DFT results

Calculations on K2Pb2Te2S (C2/m) with r2SCAN+rVV10 yield a potassium 3p occupation number per atom of 6.0, a normalized first moment of the occupied K 3p projected density of states about the VBM of -14.34 eV, a lead 6s occupation number per atom of 1.9, a normalized first moment of the occupied Pb 6s projected density of states about the VBM of -7.82 eV, a lead 6p occupation number per atom of 1.8 and a tellurium 5s occupation number per atom of 1.8. Calculations on AgPb5Br12 (C2/m) with r2SCAN+rVV10 yield a silver 4d occupation number per atom of 9.6, a normalized first moment of the occupied Ag 4d projected density of states about the VBM of -3.16 eV, a lead 6s occupation number per atom of 2.0, a normalized first moment of the occupied Pb 6s projected density of states about the VBM of -6.45 eV, a lead 6p occupation number per atom of 1.4 and a bromine 4p occupation number per atom of 5.4. Calculations on Rh6AuGa5 (Cmmm) with DFT (r2SCAN) yield a rhodium 4d occupation number per atom of 8.4, a mean energy of the filled rhodium 4d states measured from the Fermi level of -2.67 eV, a gold 5d occupation number per atom of 9.6, a mean energy of the filled gold 5d states measured from the Fermi level of -4.72 eV, a gallium 4s occupation number per atom of 1.0 and a mean energy of the filled gallium 4s states measured from the Fermi level of -7.75 eV. Calculations on MgFeAlO4 (P4_122) with r2SCAN+U yield an iron 3d occupation number per atom of 5.7, a normalized first moment of the occupied Fe 3d projected density of states about the VBM of -5.16 eV, an aluminum 3p occupation number per atom of 0.7, a normalized first moment of the occupied Al 3p projected density of states about the VBM of -3.72 eV, an oxygen 2p occupation number per atom of 5.3 and a normalized first moment of the occupied O 2p projected density of states about the VBM of -2.31 eV.